[DFT (r2SCAN)] La2CuAl7 (P-4m2): electronic density of states at the Fermi level N(E_F) = 0.28 per eV per atom
[r2SCAN+rVV10] rhombohedral Pt₂S₃ (R-3m): electronic density of states at the Fermi level N(E_F) = 0.21 per eV per atom
[DFT (r2SCAN)] tetragonal ZrTi₂PdN (P4/mmm): electronic density of states at the Fermi level N(E_F) = 0.60 per eV per atom
[DFT (r2SCAN)] orthorhombic Sc₆Ir₅In (Immm): electronic density of states at the Fermi level N(E_F) = 0.20 per eV per atom
[DFT (r2SCAN)] tetragonal PrTiGe (P4/nmm): electronic density of states at the Fermi level N(E_F) = 0.50 per eV per atom
[r2SCAN+U+rVV10] monoclinic FrFe₂Br₈ (C2/m): electronic density of states at the Fermi level N(E_F) = 0.12 per eV per atom
[DFT (r2SCAN)] monoclinic Sc₄W₂Zn₃C₃ (C2/c): electronic density of states at the Fermi level N(E_F) = 0.45 per eV per atom
[DFT (r2SCAN)] tetragonal La₅Sc₄Ge₄ (I4/m): electronic density of states at the Fermi level N(E_F) = 0.75 per eV per atom
[DFT (r2SCAN)] hexagonal CaFe₆Ge₆ (P6/mmm): electronic density of states at the Fermi level N(E_F) = 0.26 per eV per atom
[DFT (r2SCAN)] orthorhombic HfZnAl (Imma): electronic density of states at the Fermi level N(E_F) = 0.51 per eV per atom
[DFT (r2SCAN)] HfFe4B (P6/mmm): electronic density of states at the Fermi level N(E_F) = 0.49 per eV per atom
[DFT (r2SCAN)] tetragonal LaGa₂Al₂ (P4/nmm): electronic density of states at the Fermi level N(E_F) = 0.37 per eV per atom
[r2SCAN+rVV10] ScPTe (Pmm2): electronic density of states at the Fermi level N(E_F) = 0.26 per eV per atom
[DFT (r2SCAN)] monoclinic TiIr₂ (C2/m): electronic density of states at the Fermi level N(E_F) = 0.46 per eV per atom
[DFT (r2SCAN)] trigonal Ba₉Sn₃N₂ (P-3m1): electronic density of states at the Fermi level N(E_F) = 0.17 per eV per atom
[DFT (r2SCAN)] tetragonal Cu₄Au₃Al (P4/mmm): electronic density of states at the Fermi level N(E_F) = 0.27 per eV per atom